* Mg5In (R32): GGA-PBEsol electrical resistivity at 300 K 8.3 μΩ-cm